Computed values

Compound & Case & Functional & Remark & Stable charge from the valence band maximum to the conduction band minimum of In₀.₅Ga₀.₅As [e] \\
\hline
a regular As-As bond with added H and F near the interface of Al2O3 on As-terminated In0.5Ga0.5As(001) & 1.2 Å into the In0.5Ga0.5As from interface 1, the upper As-terminated (001) face of In0.5Ga0.5As against Al2O3 & TASK & one site in one model; shallow levels aren't counted; includes a wider rearrangement of the stack & 0.00 \\